First-principles data

With ωB97M-V/SMD//B3LYP-D4, we obtain for the initial intermediate in aqueous-phase Ta–O bond breaking by H3PO4 in the TaO(OH)2–OTaO(OH)2 cluster model of Ta2O5 (4 further explicit waters, etchant at 1 mol/L, a path on which the metal first binds the new group; at this point: with the bond whole and a new group other than water on the metal) a Ta-O Wiberg bond order (bond to the leaving group) of 1.1, an intrinsic atomic orbital charge on the central Ta of 1.98 e and an intrinsic atomic orbital charge on the leaving O of -0.77 e.
With ωB97M-V/SMD//B3LYP-D4, we obtain for the third TS in the Ta-O bond-breaking reaction between HF2⁻(aq) and the Ta2O5 model cluster TaO(OH)2-OTaO(OH)2 (6 further explicit waters, etchant at 1 mol/L, a path on which the metal first binds the new group; at this point: H transfer) a Ta-O Wiberg bond order (bond to the leaving group) of 0.62, an intrinsic atomic orbital charge on the central Ta of 2.05 e and an intrinsic atomic orbital charge on the leaving O of -0.85 e.
With ωB97M-V/SMD//B3LYP-D4, we obtain for the fourth transition structure for aqueous-phase cleavage of Ta-O in TaO(OH)2-OTaO(OH)2 by H3PO4, as a cluster model of Ta2O5 (4 further explicit waters, etchant at 1 mol/L, a path on which the metal first binds the new group; at this point: Ta-O breaks) a Ta-O Wiberg bond order (bond to the leaving group) of 0.05, an intrinsic atomic orbital charge on the central Ta of 1.94 e and an intrinsic atomic orbital charge on the leaving O of -0.81 e.